Computed values

DD-RSH-CAM predicts that O vacancy in BiTa7O19 [P-6c2] (site 4h at 1/3 2/3 0.17) (remark: further charges may be stable) has an E(2+/+) - E_VBM of 3.82 eV, an E_CBM - E(2+/+) of 1.42 eV, an E(+/0) - E_VBM of 4.01 eV and a donor ionization energy (+/0) of 1.23 eV.

r2SCAN+rVV10 with HSE06 band edges gives the point defect S_As in monoclinic Ba3Si2As4 [C2/c] (Wyck. 8f, x/a = 0.24, y/b = 0.43, z/c = 0.25) an E(+/0) - E_VBM of 1.31 eV and a donor ionization energy (+/0) of 0.02 eV.